DFT results

When a dangling bond on a Si atom back-bonded to two Si atoms and one Ge atom near the interface of nitrided SiO2 with Si0.75Ge0.25(110) pseudomorphically strained to Si (0.9 Å into the Si0.75Ge0.25 from interface 2, total charge 0, reaction: Si• + H2 → Si-H + H) is calculated with HISS (remark: one path at one site in one model; the released atom ends up bonded, not free; the same calculation in HSE06 missed its lab check), the forward reaction barrier is 1.17 eV, the activation energy for the reverse reaction, E_a,r is 0.89 eV and the energy of reaction (final minus initial state) is 0.27 eV.

When dangling bond on a silicon atom with two Si and one O nearest neighbors, in the vicinity of the interface of the Si(001)/SiO2/HfO2 stack (0.5 Å into the Si from interface 4, the lower (001) face of Si against SiO2, total charge 0, reaction: Si-H + H′2 → Si-H′ + HH′) is calculated with HISS (remark: one path at one site in one model; the reactants have a lower arrangement; the same calculation in HSE06 missed its lab check), the forward reaction barrier is 1.81 eV and the energy of reaction (final minus initial state) is -0.64 eV.

When O vacancy in the vicinity of the a-In3GaZn2O8/a-HfO2 interface (0.5 Å into the amorphous In3GaZn2O8 from interface 1, total charge +1, reaction: H in the O vacancy → the vacancy + H on a nearby anion) is calculated with HISS (remark: one path at one site in one model; not checked against measurements), the forward reaction barrier is 1.56 eV.

When an O vacancy near the interface of nitrided SiO2 on Si(001) (1.2 Å into the amorphous SiO2 from interface 1, total charge 0, reaction: Si-Si + H2 → Si-H + H-Si) is calculated with RPBE (remark: one path at one site in one model; not checked against measurements), the forward reaction barrier is 2.51 eV, the activation energy for the reverse reaction, E_a,r is 1.90 eV and the energy of reaction (final minus initial state) is 0.61 eV.

We ran r2SCAN+rVV10 on Ge dangling bond back-bonded to two Ge and one O near the Al2O3/Ge(001) interface (0.9 Å into the Ge from interface 1, the upper (001) face of Ge against Al2O3, total charge 0, reaction: Ge• + H2 → Ge-H + H) (remark: one path at one site in one model; the released atom ends up bonded, not free; not checked against measurements) and found that its forward reaction barrier is 0.65 eV.

When a regular In-O bond near the amorphous Al2O3/bixbyite In2O3(001) interface (0.6 Å into the bixbyite In2O3 from interface 2, total charge 0, reaction: In-O + H2 → In-H + H-O) is calculated with HISS (remark: one path at one site in one model; not checked against measurements), the forward reaction barrier is 1.38 eV, the activation energy for the reverse reaction, E_a,r is 0.12 eV and the energy of reaction (final minus initial state) is 1.26 eV.

When a Si dangling bond (backed by three Si) near the interface of HfO2 on Si(001) (0.6 Å into the Si from interface 1, the upper (001) face of Si against HfO2, total charge 0, reaction: Si• + H2 → Si-H + H) is calculated with RPBE (remark: one path at one site in one model; the released atom ends up bonded, not free; the same calculation in HSE06 missed its lab check), the forward reaction barrier is 1.02 eV, the activation energy for the reverse reaction, E_a,r is 0.75 eV and the energy of reaction (final minus initial state) is 0.26 eV.

We ran DFT (r2SCAN) on O vacancy in the vicinity of the a-InGa3Zn2O8/a-HfO2 interface (6.3 Å into the amorphous InGa3Zn2O8 from interface 1, total charge +2, reaction: H in the O vacancy + H on a nearby anion → the vacancy + H2) (remark: one path at one site in one model; the H2 is bound to the site; a doubtful saddle; no saddle lies above both ends; not checked against measurements) and found that its forward reaction barrier is 1.16 eV.

When a Si dangling bond (three O back bonds) near the interface of SiO2 with the polar faces of 4H-SiC (4.6 Å into the amorphous SiO2 from interface 1, the Si face, (0001), of 4H-SiC against SiO2, total charge 0, reaction: Si-H + HF → Si-F + H2) is calculated with DFT (r2SCAN) (remark: one path at one site in one model; not checked against measurements), the forward reaction barrier is 1.58 eV, the activation energy for the reverse reaction, E_a,r is 2.68 eV and the energy of reaction (final minus initial state) is -1.10 eV.

We ran RPBE on silicon dangling bond backed by one germanium, one oxygen and one silicon atom near the interface of HfO2/SiO2 on Si0.75Ge0.25(001) strained to the silicon lattice (0.6 Å into the Si0.75Ge0.25 from interface 1, the upper (001) face of Si0.75Ge0.25 against SiO2, total charge 0, reaction: among the atoms of Si-Cl + H2O, a step that breaks Si-Cl and O-H and forms Si-O, Hf-Cl and O-H) (remark: one path at one site in one model; a more direct path may be much lower; not checked against measurements) and found that its forward reaction barrier is 2.17 eV and its activation energy for the reverse reaction, E_a,r is 4.23 eV.

We ran LC-ωPBE on Si dangling bond back-bonded to two Si and one O near the Al2O3/Si(001) interface (0.6 Å into the Si from interface 1, the upper (001) face of Si against Al2O3, total charge 0, reaction: Si• + H2O → Si-OH + H) (remark: one path at one site in one model; the released atom ends up bonded, not free; an end point may not be fully relaxed; more than one step, with one saddle converged; the path dips below its start; not checked against measurements) and found that its forward reaction barrier is 0.54 eV.

We ran HISS on O vacancy in the vicinity of the a-Al2O3/a-HfO2 interface (1.9 Å into the amorphous Al2O3 from interface 1, total charge 0, reaction: the O vacancy + H2 → 2 H on its cations) (remark: one path at one site in one model; not checked against measurements) and found that its forward reaction barrier is 1.01 eV, its activation energy for the reverse reaction, E_a,r is 2.26 eV and its energy of reaction (final minus initial state) is -1.25 eV.

We ran DFT (r2SCAN) on an O vacancy near the interface of amorphous SiO2 on amorphous InGaZnO4 (3.1 Å into the amorphous InGaZnO4 from interface 2, total charge +1, reaction: H in the O vacancy → the vacancy + H on a nearby anion) (remark: one path at one site in one model; not checked against measurements) and found that its forward reaction barrier is 0.96 eV.

When a Si dangling bond (backed by three Si, a centre of the Pb family) near the interface of Si2N2O on Si(001) (0.8 Å into the Si from interface 1, total charge +1, reaction: Si-H + H on an anion → bare Si + H2) is calculated with DFT (r2SCAN) (remark: one path at one site in one model; the same calculation in HSE06 missed its lab check), the forward reaction barrier is 0.45 eV, the activation energy for the reverse reaction, E_a,r is 0.38 eV and the energy of reaction (final minus initial state) is 0.07 eV.

When O vacancy in the vicinity of the a-InGa3Zn2O8/a-Al2O3 interface (1.1 Å into the amorphous InGa3Zn2O8 from interface 1, total charge +2, reaction: H in the O vacancy + H on a nearby anion → the vacancy + H2) is calculated with hybrid DFT (HSE06) (remark: one path at one site in one model; the reactants have a lower arrangement; not checked against measurements), the forward reaction barrier is 1.20 eV and the energy of reaction (final minus initial state) is 0.58 eV.

We ran HISS on a dangling bond on a Ga atom back-bonded to two As and one O, near the interface between Al2O3 and In0.5Ga0.5As(001) terminated by cations (0.5 Å into the In0.5Ga0.5As from interface 2, the lower cation-terminated (001) face of In0.5Ga0.5As against Al2O3, total charge +1, reaction: Ga-H + H in a bond of the channel → bare Ga + H2) (remark: one path at one site in one model; the bonds that change differ from those named; not checked against measurements) and found that its forward reaction barrier is 0.98 eV, its activation energy for the reverse reaction, E_a,r is 0.98 eV and its energy of reaction (final minus initial state) is 0.00 eV.